Simulation summary

Calculations on PdPt5Cu6 [P2/m] with DFT-r2SCAN yield a permittivity at 633 nm (ε1) of -12 and a permittivity at 633 nm (ε2) of 17. With r2SCAN+rVV10, we obtain for In8GaBi6 [R-3] a formation energy of 0.05 eV/atom. With r2SCAN+rVV10, we obtain for C6H8N12Zn [P-1] an electron mass (at 31° from [1−11]) of 3.9 m_e, an electron mass (at 15° from the normal to the ac plane) of 9.1 m_e and an electron mass (at 14° from c) of 12 m_e. With r2SCAN+rVV10, we obtain for C19H12CoN4O4 [Cc] a field gradient Vzz (Co) of -6.80 ×10²¹ V/m², a field gradient's asymmetry (Co) of 0.75, a quadrupole coupling size (Co) of 69.0 MHz and a highest NQR line (Co) of 13.9 MHz. With DFT-r2SCAN, we obtain for SrY3Rh8 [R3m] an elastic constant (C11) of 239 GPa, an elastic constant (C12) of 116 GPa, an elastic constant (C13) of 106 GPa, an elastic constant (C33) of 247 GPa, an elastic constant (C44) of 52.6 GPa and an elastic constant (C14) of -12.7 GPa. With r2SCAN+rVV10, we obtain for Ba2Rh3PdBi4 [P-4m2] an electrons per atom (filled shells, Ba 5p) of 6.0, a band centre from the Fermi level (filled shells, Ba 5p) of -13.54 eV, an electrons per atom (filled shells, Rh 4d) of 8.6, a band centre from the Fermi level (filled shells, Rh 4d) of -2.03 eV, an electrons per atom (filled shells, Pd 4d) of 9.4 and a band centre from the Fermi level (filled shells, Pd 4d) of -3.00 eV. With DFT-r2SCAN, we obtain for ordered Mg0.5Zn0.5O [P3m1] a mean Bader charge (Mg) of 1.75 e, a mean Bader charge (Zn) of 1.23 e and a mean Bader charge (O) of -1.49 e. Calculations on UCoGa [P-62m] with DFT-r2SCAN yield a reflectance (450 nm) of 55 %, a reflectance (550 nm) of 57 %, a reflectance (633 nm) of 59 % and a reflectance (650 nm) of 59 %. With DFT-r2SCAN, we obtain for ZrRhZn [Cmcm] an electrons per atom (filled shells, Zr 4d) of 3.1, a band centre from the Fermi level (filled shells, Zr 4d) of -2.35 eV, an electrons per atom (filled shells, Rh 4d) of 8.4, a band centre from the Fermi level (filled shells, Rh 4d) of -2.91 eV, an electrons per atom (filled shells, Zn 3d) of 9.9 and a band centre from the Fermi level (filled shells, Zn 3d) of -7.44 eV. Calculations on CrS6F2 [C2/m] with r2SCAN+rVV10 yield a formation energy of -0.71 eV/atom. Calculations on La2Rh4Ga3Al [P-4m2] with DFT-r2SCAN yield a plasma frequency of 3.76 eV, a rms Fermi velocity of 4.79 ×10⁵ m/s, a resistivity times mean free path of 17.3 ×10⁻¹⁶ Ω m², a lowest plasma frequency of 2.93 eV, a highest plasma frequency of 4.12 eV and a resistivity times mean free path along best axis of 14.4 ×10⁻¹⁶ Ω m². Calculations on Ba2PdZn [R3m] with r2SCAN+rVV10 yield an elastic constant (C11) of 42.7 GPa, an elastic constant (C12) of 21.7 GPa, an elastic constant (C13) of 8.8 GPa, an elastic constant (C33) of 24.4 GPa, an elastic constant (C44) of 3.7 GPa and an elastic constant (C14) of 1.6 GPa. With DFT-r2SCAN, we obtain for strontium orthotitanate [P21/c] a field gradient Vzz (Ti) of 3.24 ×10²¹ V/m², a field gradient's asymmetry (Ti) of 0.30, a quadrupole coupling size (Ti) of 19.3 MHz and a highest NQR line (Ti) of 4.11 MHz. With DFT-HSE06, we obtain for Ca2Fe3O8 [P-1] a sizes of the largest moments within atomic spheres (Fe) of 3.31 μB. Calculations on Mg2Al4Si5O18 [P1] with r2SCAN shifted to the HSE06 gap yield a refractive index at 589 nm (nearly perpendicular to the bc plane) of 1.51, a refractive index at 589 nm (at 10° from b) of 1.52 and a refractive index at 589 nm (nearly perpendicular to the ab plane) of 1.52. With DFT-r2SCAN, we obtain for ZrTi2Ni9 [R-3m] a plasma frequency of 1.99 eV, a rms Fermi velocity of 2.73 ×10⁵ m/s, a resistivity times mean free path of 47.3 ×10⁻¹⁶ Ω m², a lowest plasma frequency of 1.89 eV, a highest plasma frequency of 2.17 eV and a resistivity times mean free path along best axis of 31.9 ×10⁻¹⁶ Ω m². With DFT-r2SCAN, we obtain for Pt2AuZn3 [P4/mmm] a states at the Fermi level of 0.25 per eV per atom. Calculations on Sr2BiSbO6 [C2/m] with DFT-r2SCAN yield a shear modulus of 47.9 GPa, a Young's modulus of 128 GPa, a Poisson ratio of 0.34, a density of 6.77 g/cm³, a hydrostatic bulk modulus of 134 GPa and a universal anisotropy index of 2.0. With DFT-r2SCAN, we obtain for Ta7Nb5 [Cmmm] a bulk modulus of 191 GPa. Calculations on C15H16N2 [P-1] with r2SCAN+rVV10 shifted to the HSE06 gap yield a refractive index at 589 nm (at 38° from c) of 1.64, a refractive index at 589 nm (at 17° from b) of 1.83 and a refractive index at 589 nm (at 39° from a) of 2.18. Calculations on Li4MgGe2S7 [Cc] with DFT-r2SCAN yield an electron density of states mass of 3.7 m_e, an effective density of conduction states at 300 K of 1.8e+20 per cm³, a distance to the next conduction band of 0.00 eV, a hole mass of 1.7 m_e, a hole density of states mass of 2.4 m_e and an effective density of valence states at 300 K of 9.2e+19 per cm³. Calculations on TlPuVCl6 [P-31c] with r2SCAN+U+rVV10 yield a calculated least direct gap of 1.16 eV and a calculated band gap with spin-orbit coupling of 0.98 eV. Calculations on RaFe2S4 [I4/m] with DFT-r2SCAN yield a sizes of spin moments (with spin-orbit coupling, Fe) of 3.17 μB. Calculations on ordered Ga0.875Al0.125 [Fm-3m] with DFT-r2SCAN yield a formation energy of 0.14 eV/atom.